Computed values

Formula & Symmetry & System & Method & Remark & Result \\
\hline
Ni$_{2}$GeSi & #11 & (010) face, 6.7 Å thick film & LDA & - & mean nearest-neighbour distance 2.247 angstrom; slab thickness between the outermost nuclei 5.248 angstrom; shortest interatomic contact 2.221 angstrom \\
AuRbO & #139 & (110) face, 20.9 Å thick film & PBEsol & - & mean nearest-neighbour distance 2.283 angstrom; slab thickness between the outermost nuclei 18.35 angstrom; shortest interatomic contact 2.022 angstrom \\
CuZnSn & Fmmm & (110) surface, 4.5 Å film & PBE & - & mean nearest-neighbour distance 2.539 angstrom; slab thickness between the outermost nuclei 4.642 angstrom; shortest interatomic contact 2.415 angstrom \\
CdPb$_{2}$S$_{2}$Se & #164 & (10$\bar{1}$0) face, 3.6 Å thick film & PBEsol & - & mean nearest-neighbour distance 2.590 angstrom; slab thickness between the outermost nuclei 2.623 angstrom; shortest interatomic contact 2.521 angstrom \\
MoFe & Cmme & (010) surface, 4.2 Å film & PBEsol & - & mean nearest-neighbour distance 2.415 angstrom; slab thickness between the outermost nuclei 1.915 angstrom; shortest interatomic contact 2.376 angstrom \\
HfBa$_{2}$O$_{4}$ & #139 & (001) face, 13.5 Å thick film & PBE & - & mean nearest-neighbour distance 2.291 angstrom; slab thickness between the outermost nuclei 10.99 angstrom; shortest interatomic contact 2.068 angstrom \\
c-BAs & - & (110) face, 5.1 Å thick film & PBE & - & mean nearest-neighbour distance 2.054 angstrom; slab thickness between the outermost nuclei 3.804 angstrom; shortest interatomic contact 2.041 angstrom \\
TiAlO3 & R3c & (11-20) surface, 5.0 Å film & PBEsol & - & mean nearest-neighbour distance 1.844 angstrom; slab thickness between the outermost nuclei 4.051 angstrom; shortest interatomic contact 1.791 angstrom \\
PNbS$_{4}$ & #82 & (100) face, 8.4 Å thick film & PBEsol & doubtful: the cells may differ in a second way, such as a distortion that only some of them made, so their differences needn't come from the stated change & mean nearest-neighbour distance 2.149 angstrom; slab thickness between the outermost nuclei 7.674 angstrom; shortest interatomic contact 1.923 angstrom \\
Al$_{2}$CuCo & #123 & (110) face, 12.2 Å thick film & PBE & - & mean nearest-neighbour distance 2.474 angstrom; slab thickness between the outermost nuclei 10.36 angstrom; shortest interatomic contact 2.389 angstrom \\
InGaNAs & P3m1 & (11-20) surface, 7.5 Å film & PBEsol & - & mean nearest-neighbour distance 2.073 angstrom; slab thickness between the outermost nuclei 6.787 angstrom; shortest interatomic contact 1.842 angstrom \\
GaZnNi$_{2}$ & #123 & (110) face, 8.1 Å thick film & PBEsol & - & mean nearest-neighbour distance 2.419 angstrom; slab thickness between the outermost nuclei 6.481 angstrom; shortest interatomic contact 2.356 angstrom \\
Si$_{2}$CGe & #156 & (11$\bar{2}$0) face, 6.9 Å thick film & PBEsol & - & mean nearest-neighbour distance 2.050 angstrom; slab thickness between the outermost nuclei 6.969 angstrom; shortest interatomic contact 1.781 angstrom \\
beta-NaS & - & (11$\bar{2}$0) face, 6.7 Å thick film & PBEsol & - & mean nearest-neighbour distance 2.444 angstrom; slab thickness between the outermost nuclei 4.450 angstrom; shortest interatomic contact 2.160 angstrom \\
InScN$_{2}$ & #156 & (11$\bar{2}$0) face, 7.1 Å thick film & PBEsol & - & mean nearest-neighbour distance 2.053 angstrom; slab thickness between the outermost nuclei 5.447 angstrom; shortest interatomic contact 2.005 angstrom \\
SnTaS$_{2}$Se$_{2}$ & #6 & isolated sheet, 2L & PBE+D3(BJ) & - & mean nearest-neighbour distance 2.529 angstrom; thickness between the outermost atoms 8.990 angstrom; mean spacing of neighbouring layers 5.841 angstrom \\
RbFe2As2 & I4/mmm & (101) surface, 3.6 Å film & PBEsol & - & mean nearest-neighbour distance 2.539 angstrom; slab thickness between the outermost nuclei 2.676 angstrom; shortest interatomic contact 2.308 angstrom \\
TaTe$_{2}$ & #194 & isolated sheet, 1-layer-thick film & PBE+D3(BJ) & - & mean nearest-neighbour distance 2.795 angstrom; thickness between the outermost atoms 3.679 angstrom; unit cell dimension a 3.645 angstrom \\
RuCePO & #129 & (100) face, 6.0 Å thick film & PBE & - & mean nearest-neighbour distance 2.273 angstrom; slab thickness between the outermost nuclei 4.070 angstrom; shortest interatomic contact 2.237 angstrom \\
zinc-blende BP & #216 & (110) face, 12.8 Å thick film & PBEsol & - & mean nearest-neighbour distance 1.932 angstrom; slab thickness between the outermost nuclei 11.46 angstrom; shortest interatomic contact 1.888 angstrom \\
Al$_{5}$PAs$_{4}$ & #82 & (100) face, 4.5 Å thick film & PBEsol & - & mean nearest-neighbour distance 2.400 angstrom; slab thickness between the outermost nuclei 3.589 angstrom; shortest interatomic contact 2.385 angstrom \\
WN & #186 & (10$\bar{1}$0) face, 7.6 Å thick film & PBE & - & mean nearest-neighbour distance 1.986 angstrom; slab thickness between the outermost nuclei 5.981 angstrom; shortest interatomic contact 1.929 angstrom \\
TaMoSe4 & Cm & sheet, 2 layers & PBE+D3(BJ) & - & mean nearest-neighbour distance 2.554 angstrom; thickness between the outermost atoms 9.623 angstrom; mean spacing of neighbouring layers 6.244 angstrom \\
PtNi & #187 & (11$\bar{2}$0) face, 6.8 Å thick film & PBE & - & mean nearest-neighbour distance 2.505 angstrom; slab thickness between the outermost nuclei 5.309 angstrom; shortest interatomic contact 2.424 angstrom \\